Within transition-state theory on optB88-vdW//r²SCAN+rVV10, the reaction Hf(NMe2)4 → C8H23HfN4* + H* (by C-H scission; Hf(NMe2)4 = tetrakis(dimethylamido)hafnium) at a full inhibitor layer of aniline (bound by aniline → C6H6N* + ½ H2; 3.4 per nm²), less one molecule per cell, on pristine W-terminated WC(0001) surface (0.88 nm² supercell, gas pressure 10 Pa) (remark: not checked against measurements; assumes that the H is carried off; crowded by its periodic images; the layer has a lower form; with estimated vibrations) is found to have a log10 of the net rate per site in s⁻¹, ignoring competing reactions (150 °C) of 3.9, a log10 of the net rate per site in s⁻¹, ignoring competing reactions (250 °C) of 2.3 and a log10 of the net rate per site in s⁻¹, ignoring competing reactions (350 °C) of 0.8.